Simulation summary

Calculations on the Ni_{Au} defect in Au2Cu3 [P4/m] (1 of 12 replaced) with GGA-PBEsol yield a substitution energy of 0.2 eV.
With GGA-PBEsol, we obtain for the Al_{Cu} defect in CuO3Sr2 [Immm] (1 of 5 replaced) a substitution energy of -3.4 eV.
With HSE, we obtain for Si substituting for Al in Sc3InAl2N6 [Pmmm] (1 in 8) (remark: doubtful: it includes the strain energy of another functional's geometry) a substitution energy of 2.3 eV.
With GGA-PBEsol, we obtain for the As_{Te} defect in Cu2Se3SnTeZn [Cm] (1 of 4 replaced) a substitution energy of 0.5 eV.
With r2SCAN+SOC, we obtain for the K_{Sr} defect (14-fold site) in Mg2Sr3 [P4/mbm] (1 of 24 replaced) (remark: doubtful: it includes the strain energy of another functional's geometry) a substitution energy of 0.5 eV.
Calculations on the Cl_{O} defect (site 1 of 4) in KLa2O6Ta [C2/m] (1 of 24 replaced) with HSE yield a substitution energy of 4.2 eV.
With GGA-PBEsol, we obtain for the Au_{Al} defect in CsCl-type AlCo (1 of 16 replaced) a substitution energy of 2.3 eV.
Calculations on Pb substituting for Ge in GeSe2 [I-42d] (1 in 10) with r²SCAN yield a substitution energy of 0.6 eV.
Calculations on the Zn_{Ga} defect in CGaMo2 MAX phase [P6_3/mmc] (1 of 8 replaced) with LDA (remark: doubtful: it includes the strain energy of another functional's geometry) yield a substitution energy of 0.4 eV.
With GAM, we obtain for the Cr_{Mn} defect (site 2 of 2) in MnSb2Te4 [P-1] (1 of 4 replaced) (remark: not the ground state; doubtful: it includes the strain energy of another functional's geometry) a substitution energy of 0.6 eV.
Calculations on the B_{C} defect (site 5 of 6) in C6Si3Ta2Ti [P3m1] (1 of 18 replaced) with HSE (remark: doubtful: the cell isn't fully relaxed) yield a substitution energy of 1.4 eV.
With GGA-PBEsol, we obtain for a substitutional vanadium impurity at the Nb site (site 2 of 2) in IrNb [Pmma] (1 of 12 replaced) a substitution energy of 0.2 eV.
Calculations on the Cu_{Ru} defect in P2Ru4Y [P4_2/mnm] (1 of 16 replaced) with GGA-PBEsol yield a substitution energy of 0.5 eV.
Calculations on the P_{Se} defect in Cu3MoSe4 [P-43m] (1 of 16 replaced) with HSE yield a substitution energy of -0.2 eV.
With r²SCAN, we obtain for the Ni_{Pt} defect in Ga4PtRu2 [I4/mmm] (1 of 4 replaced) a substitution energy of 0.2 eV.
Calculations on Ge substituting for Si (site 4 of 4) in Nb4IrPd3Si4 [Pm] (1 in 8) with SevenNet-l3i5 (machine-learned potential) yield a substitution energy of 0.8 eV.